DFT results

crystal & space group & system & theory & E_vac − EF [eV] \\
\hline
orthorhombic MnFe₂Co₃(010) & Cmmm, No. 65 & d_slab = 12.0 Å & HSE06 & 4.14 \\